First-principles data

formula, space group, system, theory, remark, result
MgBeZn4S6, "Cm, No. 8", [100] axis strained uniaxially by -1%, PET-OMat-S (machine-learned potential), -, average volume per atom 19.5 A^3/atom
Ni2Cu3, "Immm, No. 71", "(100) plane strained biaxially by +2%, remaining dimensions unchanged", SCAN+rVV10, -, N(E) within ~0.2 eV of E_F 0.876 states/eV per atom; maximum spin magnetic moment on a single atom 0.513 μB
HfZr3S4Se4, "P3m1, No. 156", -, DFT-LDA, -, theoretical band gap 0.48 eV
WGeO4, "Pnna, No. 52", -2% (001) biaxial strain, r2SCAN meta-GGA, -, average volume per atom 12.8 A^3/atom
BaMg2Hg3O6, "C2/m, No. 12", -, MACE-MPA-0 (machine-learned potential), -, bulk modulus 68 GPa
BaAl2ZrO6, P21/c, at 2.5 GPa, LAK, -, theoretical band gap 4.72 eV
Pd7Al3, "C2/m, No. 12", -2.4% (010) biaxial strain, SevenNet-l3i5 (machine-learned potential), -, average volume per atom 14.6 A^3/atom
MgTaRu2, "Fm-3m, No. 225", -, GGA-PBEsol, -, N(E) within ~0.2 eV of E_F 0.744 states/eV per atom; Fermi velocity averaged over the Fermi surface 4.123 10⁵ m/s; arithmetic mean of the Voigt and Reuss shear moduli 98.25 GPa; Young's modulus E in the Hill approximation 256.2 GPa; elastic constant C11 347.0 GPa; elastic constant C12 153.0 GPa
MgCuAgZn6, "Cm, No. 8", "(010) plane strained biaxially by +1.5%, remaining dimensions unchanged", r2SCAN+D3(BJ), -, N(E) within ~0.2 eV of E_F 0.259 states/eV per atom
TlLaIn2Cl6, "R3, No. 146", -, r2SCAN meta-GGA, doubtful: it relaxed to a cell whose proportions differ from the given one's by over 8%, "elastic constant C13 6.68 GPa; elastic constant C33 4.61 GPa; elastic constant C44 3.56 GPa; Poisson's ratio (Voigt–Reuss–Hill average) 0.379; polycrystalline longitudinal sound velocity 1.764 km/s; speed of sound (shear waves, polycrystal) 0.779 km/s"
Hf2ZrSnO8, P-42m, -, AM05, -, average volume per atom 11.0 A^3/atom
BaAg2SnSe3Te, "P1, No. 1", -2% (001) biaxial strain, SevenNet-0 (machine-learned potential), -, strain energy 2.390 meV/atom; average in-plane stress (tensile positive) -0.637 GPa